| compound | space group | system | method | remark | result |
|---|---|---|---|---|---|
| amorphous InGaZnO4 of low density (5.24 g/cm³) | - | In atom (bonded to 5 O; to 4 O without the defect; 3.98 Å from the defect) at an O vacancy (charge 0; the missing O was bonded to 1 In and 2 Zn; nearest metals Zn at 1.6 Å, In at 1.8 Å, Zn at 2.1 Å, Zn at 3.8 Å and In at 4.0 Å) | LAK on r2SCAN geometries | such values missed their lab check, which had only other elements; a learned potential made the glass | ¹¹⁵In nuclear quadrupole coupling constant (C_Q) 185 MHz |
| amorphous SiO2 with 4.1 OH per nm² | - | band of the bend of OH bonded to Si (mixed with the Si-O stretch of OH bonded to Si; motion of the slab's own bonds; the 2nd highest in wavenumber of 4 such; one mode per cell) at the reacting site before the step O-H* + SiMe2(NMe2)2 → O-SiMe(NMe2)2* + CH4, 1.5 nm² cell | r2SCAN+rVV10 | one small patch, and a learned potential made the glass | fraction of the band's vibrational character from the assigned motion 43 % |
| Mn_4 cluster on the clean m-HfO$_{2}$($\bar{1}$11) surface | - | lowest total energy among the structures sampled, no cluster-surface reaction | rev-vdW-DF2 | the same calculation in r2SCAN+rVV10 missed its lab check; rests on an intact structure that is metastable against reacting with the surface; its magnetic state differs between methods | binding energy per atom relative to isolated adatoms (positive = bound) 0.74 eV; energy required to detach a single atom from the cluster onto the bare surface as an isolated adatom 1.52 eV |
| CHC(C)C(CH$_{3}$)CO(ads) → CCC(CH$_{3}$)CO(ads) + CH(ads) on Ru(10$\bar{1}$5) | - | - | rev-vdW-DF2 | this method missed its lab check | activation barrier relative to the adsorbed reactant 1.23 eV |
| reaction WH2(cyclo[CCHCHCHCH])(Cp)* → WH2(Cp)* + cyclo[CCHCHCHCH]* on W(110) | - | - | RPBE//rev-vdW-DF2 | this method puts whole depositions too far uphill | surface reaction energy ΔE, each adsorbate in its own cell -0.06 eV |
| gas-phase dissociative ionization e⁻ + ZnCl(iPr-amd) → Zn(iPr-amd) + Cl⁺ + 2 e⁻ | - | iPr-amd: N,N'-diisopropylacetamidinato | ωB97M-V//ωB97X-D3(BJ) | not checked against measurements | thermochemical reaction threshold ΔE(0 K) 17.72 eV |
| CHCCH(ads) → CHC(ads) + CH(ads) on Mo(321) | - | - | optB88-vdW//rev-vdW-DF2 | not checked against measurements | surface reaction energy ΔE, each adsorbate in its own cell -0.45 eV |
| NiSi | Pnma | free-standing 1.17 nm thick (010) film, 7 atomic layers, with 3.5 N atoms/nm² adsorbed in an ordered layer on the top face | r2SCAN | - | geometry-optimised interlayer separation (layers 1 and 2 from the top) 1.629 Å; geometry-optimised interlayer separation (layers 2 and 3 from the top) 1.664 Å; geometry-optimised interlayer separation (layers 3 and 4 from the top) 1.661 Å |